Compound & Symmetry & System & Theory & Remark & Result \\
\hline
hexagonal ZnP$_{2}$ & #194 & lattice fixed to that of HgP$_{2}$ & BEEF-vdW & doubtful: it relaxed to a cell whose proportions differ from the given one's by over 8% & density of states within about 0.2 eV of the Fermi level 0.050 states/eV per atom \\
hexagonal Ta$_{2}$N & #194 & - & r2SCAN-L & - & density of states within about 0.2 eV of the Fermi level 0.516 states/eV per atom \\
CdGeN2 & R3m & - & rVV10 & - & density of states within about 0.2 eV of the Fermi level 0.143 states/eV per atom \\
hexagonal CaGa$_{2}$Si$_{2}$ & #194 & lattice fixed to that of CaAl$_{2}$Si$_{2}$ & HSE06 hybrid DFT & doubtful & density of states within about 0.2 eV of the Fermi level 0.174 states/eV per atom \\
ScNi2Si2 & I4/mmm & - & LDA (VWN) & - & density of states within about 0.2 eV of the Fermi level 0.699 states/eV per atom \\
tetragonal InGaSbAs & #129 & - & r2SCAN+SOC & doubtful & density of states within about 0.2 eV of the Fermi level 0.331 states/eV per atom \\
trigonal Ti$_{2}$N & #164 & lattice fixed to that of Hf$_{2}$N & DFT (PBEsol) & - & density of states within about 0.2 eV of the Fermi level 0.974 states/eV per atom; mean Fermi velocity 2.107 10⁵ m/s \\
monoclinic MoNbRuCu & #10 & - & HSE06 hybrid DFT & - & density of states within about 0.2 eV of the Fermi level 0.540 states/eV per atom; mean Fermi velocity 5.682 10⁵ m/s \\
triclinic WNb$_{2}$ & #2 & - & HISS & - & density of states within about 0.2 eV of the Fermi level 0.749 states/eV per atom \\
orthorhombic VW$_{2}$C$_{2}$N & #38 & - & r2SCAN meta-GGA & - & density of states within about 0.2 eV of the Fermi level 0.120 states/eV per atom; Drude plasma energy (mean over directions) 2.104 eV; resistivity times mean free path, ρλ (mean over directions) 46.81 10⁻¹⁶ Ω m² \\
Pb2ZnSnTe4 & P4mm & - & BLYP+SOC & - & density of states within about 0.2 eV of the Fermi level 0.200 states/eV per atom \\
LuAuF6 & R-3 & - & rev-vdW-DF2+U+SOC & - & density of states within about 0.2 eV of the Fermi level 0.859 states/eV per atom \\